DFT results

According to r²SCAN+rVV10, La2FePdO6(11-20) in #148 (5.6 Å film) (remark: not the ground state) has a max. atomic spin moment ms of 3.042 μB.